| Crystal | Space group | Case | Method | Remark | Result |
|---|---|---|---|---|---|
| Ba4SbTe2Br | I4/mmm | (100)-oriented surface, 3.4 Å slab | PBEsol | - | ionization potential 3.08 eV |
| Ir3RhCo4 | R3m | (11-20) surface, 6.6 Å film | LDA | - | work function 4.48 eV |
| Al4Ga2Ba | Cmmm | - | r2SCAN+D3(BJ) | doubtful | density of states within about 0.2 eV of the Fermi level 0.282 states/eV per atom |
| reidite (ZrSiO4) | I4_1/a | In_Si, 1/10 substitution | MS0 | - | net spin moment of the cell 0.999 μB; largest spin moment on one atom 0.080 μB |
| ZnZrHfMg | P4mm | (110)-oriented surface, 8.7 Å slab | EV93 | - | work function 3.32 eV |
| Cu2BaSi | P6_3/mmc | (10-10)-oriented surface, 10.7 Å slab | HSE06 | - | work function 2.73 eV |
| Mg5SSe4 | Immm | (010) surface, 10.8 Å film | rVV10 | - | electron affinity 3.42 eV |
| Co2MoTi3 | Cmmm | - | EAM (force field) | - | volume 15.2 Å³/atom |
| Rh6VMg5 | Cmmm | (010)-oriented surface, 12.9 Å slab | r2SCAN | - | mean distance to the nearest neighbour 2.571 Å; distance between the film's outermost nuclei 11.24 Å; shortest distance between two atoms 2.427 Å |
| Mn3Nb2Ge | R-3m | Ta_Nb, with 25% tantalum | r2SCAN | - | density of states within about 0.4 eV of the Fermi level 0.767 states/eV per atom; spin polarisation near the Fermi level 3.28 %; net spin moment of the cell 9.596 μB; largest spin moment on one atom 2.188 μB |
| ordered PbSe0.75Te0.25 | C2/m | neutral Vac_Se (site 2 of 3), 32-atom simulation cell | HSE06 | - | calculated widest gap near the Fermi level 0.480 eV; calculated gap between filled and empty levels 0.480 eV |
| Al2Ba3O6 | I4/mmm | - | r2SCAN | - | volume 14.8 Å³/atom |
| Ra2LuMoO6 | Fm-3m | neutral Lu vacancy, 40-atom cell | HSE06 | - | density of states within about 0.4 eV of the Fermi level 0.140 states/eV per atom |
| Ir4Ti4Zr5 | I4/m | - | PBEsol | - | volume 18.3 Å³/atom |
| MgSc2Br6 | C2/m | sheet, 1 layer | N12 | - | work function 3.64 eV |
| Sc3IrGa5 | P-62m | (10-10) surface, 22.8 Å film | r2SCAN | - | work function 3.70 eV |
| NiRh2MgC | P4/mmm | neutral Vac_Mg, 30-atom supercell, elemental reference states | PBEsol | - | formation energy 3.49 eV |
| Ca2Ta25C27 | R-3m | far pair | GAM | - | density of states within about 0.4 eV of the Fermi level 0.294 states/eV per atom |
| GaY6As2Se3 | C2/m | neutral Ga_i, 36-atom simulation cell | HSE06 | - | density of states within about 0.4 eV of the Fermi level 0.272 states/eV per atom |
| hexagonal InYO3 | P6_3cm | La_Y (site 2 of 2), 1/6 substitution | rVV10 | doubtful: it includes the strain energy of another functional's geometry | substitution energy 0.34 eV |
| Ag5IrCa6 | C2/m | Cd_Ag (next to 8 Ca), 1/15 substitution | PBEsol | - | density of states within about 0.4 eV of the Fermi level 0.586 states/eV per atom |
| Ga2NbZr3C2 | P3m1 | (11-20)-oriented surface, 6.5 Å slab | HSE06 | doubtful: it includes the strain energy of another functional's geometry | surface energy 2.19 J/m2 |
| AlGa2InSb4 | C2 | Sn_In, 1/6 substitution | HSE06 | - | calculated widest gap near the Fermi level 0.624 eV; calculated gap between filled and empty levels 0.000 eV |
| Bi2Rh3S2 | I2_13 | Br_S, 1/8 substitution | optB88-vdW | - | density of states within about 0.4 eV of the Fermi level 0.514 states/eV per atom |